When Au2HgSiS4 (I-42m) is calculated with HSE06, the electron effective mass is 0.13 mₑ.
When Cu2 Mg1 S2 Se2 Si1 (Fmm2, orthorhombic) is calculated with r²SCAN, the electron effective mass is 0.23 mₑ.